Simulation summary

formula & space group & system & functional & remark & result \\
\hline
CuAl2 & I4/mcm & randomly placed P atoms on Al sites, 2.9 per 100 lattice sites, or 4% of the Al sites, atoms at rest, averaged over directions & PBEsol + Kubo-Greenwood & - & ρ_0 10.8 μΩ-cm; specific residual resistivity of the defects ρ_0/c 3.8 μΩ cm per % of sites \\
amorphous In-Ga-Zn oxide (In:Ga:Zn = 2:3:1) & - & O atom (bonded to 4 Ga; 3.78 Å from the defect) at interstitial H (charge -1; as a hydroxyl; nearest metals Ga at 2.6 Å, Ga at 2.6 Å, Ga at 2.8 Å, Ga at 3.4 Å and Zn at 3.4 Å) & LAK on r2SCAN geometries & such values missed their lab check; a learned potential made the glass; it may ionize in a larger cell; metals trap two of the electrons, and in HSE06 such forms are almost never as stable as charge +1; the sign means little, as η is near 1 & oxygen-17 quadrupolar coupling C_Q 2.48 MHz \\
amorphous In-Ga oxide (In:Ga = 2:1) & - & O atom (bonded to 1 In and 2 Ga at 1.85 to 2.18 Å), defect-free, quenched sample 8 & r2SCAN meta-GGA & such values missed their lab check; a learned potential made the glass & oxygen-17 quadrupolar coupling C_Q 6.91 MHz; EFG asymmetry parameter η 0.19 \\
initially bare Mo(110), then modified (added F: 4.8 per nm²) & - & recoil ejection of MoF from the surface, kick along the outward normal to the group MoF as a whole with ligands that it shared with its neighbours, which has 10 Mo-Mo, 1 Mo-F and 2 F-Mo bonds to the surface and whose Mo lies 1.37 Å below the highest atom, 0.84 nm² cell at 0 K & PBEsol on r2SCAN geometries & the same calculation in r2SCAN missed its lab check on differences between elements' cohesive energies & neutral MoF removal energy at frozen geometry 9.94 eV \\
reaction Ti(N(CH3)2)2Cl2* → Ti(N(CH3)2)2Cl* + Cl* on Al-terminated Al3Ti(110) precovered with 5.0 C2H5 per nm² & - & 1.4 nm² cell & harmonic transition-state theory on RPBE//rev-vdW-DF2 & only an estimate, as no saddle converged; may be too fast, as any rise to the separated fragments isn't counted; the reactant is unbound in this method, so this means little & log10 k_fwd (s⁻¹) at 200 °C -12.0; log10 k_fwd (s⁻¹) at 300 °C -8.0; log10 k_fwd (s⁻¹) at 400 °C -5.2 \\
a-Si:H with 10 at.% H (H12Si108 model) & - & reaction Si-H + NH3 → Si-NH2 + H2 of one molecule with one Si-H bond, at one 1.5 Å bond picked for a low transition state, with the attacked Si bonded to H at 1.50, Si at 2.32, Si at 2.36 and Si at 2.37 Å, and the leaving H to 1 Si, with the molecule beside it, before it reacts & r2SCAN+rVV10 & a learned potential made the glass & net Bader charge of the silicon atom under attack 0.72 e; Bader charge of the leaving hydrogen -0.64 e; Bader charge on the N atom of the molecule -1.20 e; partial charge (Bader) on the transferred H 0.39 e \\
Ca/Hf co-doped zinc-blende Al0.75Sc0.25N (4.17% Ca and 4.17% Hf, as fractions of cation sites) & - & stress-free, one quasi-random Al32Sc12Hf2Ca2N48 cell & r2SCAN+rVV10 & - & effective coordination number (ECN) of Hf 4.0; mean bond length of hafnium atoms 2.048 Å; effective coordination number (ECN) of N 3.8; mean bond length of nitrogen atoms 1.951 Å \\
HfO2(001) (monoclinic, clean surface) & - & surface Hf atom (bonded to 6 O; 0.8 Å below the adsorbate-free surface's top heavy atom) beside intact adsorbed B2H6, coverage 0.95 per nm² & r2SCAN ΔSCF on r2SCAN+rVV10 geometries & its lab check passed, but had no case like this; the surface is metastable, as it has a lower form; its calibration, in a metal, may not carry over; at best metastable, as a reacted form is lower; a bond of the surface opens; less sure for a transition metal in a compound & Hf 4f7/2 binding energy (referenced to the vacuum level of the adsorbate-free surface, calibrated to one measured line) 21.94 eV \\